Calculated properties

When WCl₆(ads) → WCl₅(ads) + Cl(ads) on WSi₂(112) (tetragonal, Si termination, H precoverage 7.2 nm⁻²) (surface cell area 1.24 nm²) is calculated with rev-vdW-DF2 (remark: this method missed its lab check on clean surfaces' barriers; the layer rearranges into a higher form than its reference, and a lower one may exist; any barrier to entering the layer is left out; no saddle, and the path may rise further), the maximum energy along the proposed reaction path, relative to the gas-phase reactant is -1.71 eV.
We ran RPBE//rev-vdW-DF2 on the reaction SiI3CH3* → SiI2CH3* + I* on Si-terminated HfSi(210) (axes b < c < a) (remark: it probably has a faster way to split; no saddle was found on the path; the top lies below the separated reactants or products) and found that its maximum energy along the proposed reaction path, relative to the gas-phase reactant is -0.97 eV.
When the reaction Si2H6* → SiH3SiH2* + H* on Si-terminated CoSi2(111) precovered with 1.8 PF3 per nm² (1.12 nm² cell) is calculated with RPBE//rev-vdW-DF2 (remark: the barrier may be far too high, as the top wasn't joined to the reactant; any barrier to entering the layer is left out; no saddle, as the path falls straight to the products), the maximum energy along the proposed reaction path, relative to the gas-phase reactant is 0.71 eV.
When the reaction SiH4* → SiH3* + H* on Si-terminated NbSi2(10-12) precovered with 9.1 Cl per nm² (1.53 nm² cell) is calculated with RPBE//rev-vdW-DF2 (remark: the layer has a lower arrangement that the search missed; the surface itself rearranges; the layer rearranges into a higher form than its reference, and a lower one may exist; the search may have missed a lower arrangement of the layer; may include a further rebuilding of the surface; the barrier may be far too high, as the top wasn't joined to the reactant; any barrier to entering the layer is left out; no saddle, as the path falls straight to the products), the maximum energy along the proposed reaction path, relative to the gas-phase reactant is 0.91 eV.
When the reaction RuCl2(CO)3* → RuCl(CO)3* + Cl* on Al-terminated RuAl(100) precovered with 1.9 CH3CH(CH2)CH3 per nm² (1.07 nm² cell) is calculated with optB88-vdW//rev-vdW-DF2 (remark: the same calculation in rev-vdW-DF2 missed its lab check on clean surfaces' barriers; no saddle was found on the path; the top lies below the separated reactants or products), the maximum energy along the proposed reaction path, relative to the gas-phase reactant is -4.67 eV.
When the reaction Rh(Me-amd)(CO)2* → Rh(CO)2* + Me-amd* on Rh(111) precovered with 5.1 C2H5 per nm² (1.57 nm² cell, Me-amd: N,N'-dimethylacetamidinate) is calculated with r2SCAN+rVV10//rev-vdW-DF2 (remark: the same calculation in rev-vdW-DF2 missed its lab check on clean surfaces' barriers; any barrier to entering the layer is left out; no saddle, and the path may rise further; the slab's lower magnetic state isn't used), the maximum energy along the proposed reaction path, relative to the gas-phase reactant is -0.90 eV.
When SiClI₃(ads) → SiClI₂(ads) + I(ads) on NiSi(010) (Ni/Si termination, b < a < c) is calculated with optB88-vdW//rev-vdW-DF2 (remark: the same calculation in rev-vdW-DF2 missed its lab check; it probably has a faster way to split; no saddle, as the path falls straight to the products; a reactant or product has no intact minimum), the maximum energy along the proposed reaction path, relative to the gas-phase reactant is -1.48 eV.
When the elementary step RuOF₄* → RuOF₃* + F* on C₂H₅-covered Ru(0001) with 4.9 preadsorbed C₂H₅ per nm² (surface cell area 1.02 nm²) is calculated with RPBE//rev-vdW-DF2 (remark: the layer has a lower arrangement that the search missed; the layer rearranges into a higher form than its reference, and a lower one may exist; the search may have missed a lower arrangement of the layer; the barrier may be far too high, as the top wasn't joined to the reactant; any barrier to entering the layer is left out; no saddle, as the path falls straight to the products), the maximum energy along the proposed reaction path, relative to the gas-phase reactant is -2.18 eV.
We ran r2SCAN+rVV10//rev-vdW-DF2 on the elementary step N₂O* → NO* + N* on N(CH₃)₂-covered Mo(110) with 4.5 preadsorbed N(CH₃)₂ per nm² (surface cell area 1.12 nm²) (remark: the same calculation in rev-vdW-DF2 missed its lab check on clean surfaces' barriers; the layer rearranges into a higher form than its reference, and a lower one may exist; any barrier to entering the layer is left out; no saddle, as the path falls straight to the products) and found that its maximum energy along the proposed reaction path, relative to the gas-phase reactant is -2.17 eV.
We ran rev-vdW-DF2 on the AlCl₃* → AlCl₂* + Cl* step on Al-terminated Al₃Ti(110) at a CH₃CH(CH₃)O precoverage of 3.6 nm⁻² (surface cell area 1.4 nm²) (remark: this method missed its lab check on clean surfaces' barriers; the layer rearranges into a higher form than its reference, and a lower one may exist; no saddle was found on the path) and found that its maximum energy along the proposed reaction path, relative to the gas-phase reactant is -1.79 eV and its highest energy along the proposed pathway minus the clean-surface value, both relative to the gas phase is 0.03 eV.